{"formula": "Ta2Hf5C7", "sg": "P-1, #2", "case": "neutral Hf-on-Ta antisite, 28-atom supercell, referenced to the pure elements", "xc": "r2SCAN+D3(BJ)-ATM", "remark": "doubtful: it includes the strain energy of another functional's geometry", "formation energy E_f [eV]": -0.72}
{"formula": "InTi3S6", "sg": "P-3m1, #164", "case": "neutral native S interstitial, 30-atom supercell, referenced to the pure elements", "xc": "vdW-DF-C09", "remark": "doubtful: it includes the strain energy of another functional's geometry", "formation energy E_f [eV]": -0.54}
{"formula": "MgC2", "sg": "P42/mnm, #136", "case": "substitutional Pb impurity at the Mg site, 1 out of 16", "xc": "r2SCAN meta-GGA", "substitutional energy [eV]": 4.08}
{"formula": "Al7Ag2Y3", "sg": "C2/m, #12", "case": "substitutional Ga impurity at the Al site (6-fold site), 1 out of 21", "xc": "r2SCAN+SOC", "electronic density of states near the Fermi level (within about 0.4 eV) [states/eV per atom]": 0.336}
{"formula": "PtRh3La2P4", "sg": "C222, #21", "case": "substitutional Au impurity at the Rh site (4-fold site), 1 out of 9", "xc": "DFT (PBEsol)", "lattice constant a [Å]": 5.962, "lattice parameter b [Å]": 5.981, "cell parameter along the c axis [Å]": 9.505, "average of the 4 shortest interatomic distances from the doping site [Å]": 2.583, "lattice volume change on a per-atom basis [%]": 1.453}
{"formula": "ZnSi2O5", "sg": "Cmcm", "case": "(001) surface, 9.7 Å film", "xc": "mTASK", "calculated Eg [eV]": 5.52}
{"formula": "PdLaGe2", "sg": "Cmcm, #63", "case": "(001) facet, 6.6-Å-thick slab", "xc": "HISS", "WF [eV]": 3.88}
{"formula": "IrAl6Si2", "sg": "P-62m", "case": "(10-10) surface, 5.8 Å film", "xc": "r2SCAN+SOC", "surface energy σ [J/m2]": 0.93}